{"formula": "As3≡Ga• dangling bond near the HfO2/GaAs(110) interface", "case": "0.9 Å into the GaAs from interface 2, lower (110) face of GaAs against HfO2", "xc": "HISS", "remark": "one site in one model; shallow levels aren't counted", "thermodynamically stable charge state for EF at the GaAs valence band maximum [e]": 1, "thermodynamically stable charge state at EF = E_CBM in GaAs [e]": -1}